DFT results

r²SCAN predicts that Ga2 Sb1 Sc5 (I4/mcm) has a d_NN(Ga–Ga) of 2.74 Å, a distance between the nearest scandium and gallium atoms of 2.83 Å and a distance between the nearest scandium and antimony atoms of 3.06 Å.
r²SCAN gives Ba1 Co1 La2 Mg1 (P4/mmm) an ω_p of 2.92 eV, an RMS Fermi velocity of 3.72 ×10⁵ m/s, a λ × ρ_0 of 23.2 ×10⁻¹⁶ Ω m², a minimum unscreened plasma frequency of 2.91 eV, a largest principal value of ω_p of 2.92 eV and a ρ_0λ along the best axis of 23.0 ×10⁻¹⁶ Ω m².
r2SCAN+rVV10 predicts that Li1 Np1 Rb2 S4 (P2/m) has a splitting between the top valence band and the next same-spin band of 0.38 eV.
r2SCAN + spin-orbit coupling gives Br1 H2 Sc1 (R-3m) a magnitude of the valence-band spin splitting of 0.00 meV, a linear spin-splitting coefficient for holes of 0.00 eV Å, a spin splitting Δ_CB of 0.00 meV and a conduction band spin splitting parameter α_c of 0.00 eV Å.
r²SCAN predicts that Ga1 Ni1 Pt1 Y1 (P6_3mc) has an Y 4d PDOS per atom integrated over occupied states of 2.0, a mean energy of the filled yttrium 4d states measured from the Fermi level of -2.72 eV, a Ni 3d PDOS per atom integrated over occupied states of 8.9, a mean energy of the filled nickel 3d states measured from the Fermi level of -1.58 eV, a Pt 5d PDOS per atom integrated over occupied states of 9.0 and a mean energy of the filled platinum 5d states measured from the Fermi level of -3.72 eV.
r2SCAN+U gives Cu2 Mn1 O4 (I4_1/amd) (remark: elastically unstable) a ρ of 5.12 g cm⁻³.
r²SCAN gives Bi1 Cu1 O1 Se2 Sr1 (P2_1/m) an elastic constant C44 of 28.7 GPa, an elastic constant C55 of 23.1 GPa, an elastic constant C66 of 21.4 GPa, an elastic constant C15 of -3.7 GPa, an elastic constant C25 of -5.9 GPa and an elastic constant C35 of 8.2 GPa.
r²SCAN predicts that In1 O3 Sb1 (R3m) has a conduction-band effective mass of 0.49 m0.
r²SCAN predicts that the 121Sb Mössbauer spectrum of Ni8Sn2Sb (Immm) has an isomer shift at Sb nuclei (InSb standard) of 3.52 mm/s, an e²qQ for Sb of 2.57 mm/s, a principal component of the electric field gradient at the antimony site of -5.87 ×10²¹ V/m² and a quadrupole asymmetry parameter for antimony of 0.35.
r²SCAN gives Mo2 Na1 O8 Yb1 (I-4) a calculated VBM–CBM gap of 0.8 eV.
r²SCAN predicts that La4 O4 Te3 (Amm2) has an average partial charge on lanthanum by Bader partitioning of 2.02 e, an average partial charge on oxygen by Bader partitioning of -1.37 e and an average partial charge on tellurium by Bader partitioning of -0.86 e.
r2SCAN+rVV10 gives ZnPt(NH3)4(C2O4)2·4H2O (Immm) an electron effective mass along [100] of 14 m0 and a m_e*[010] of 21 m0.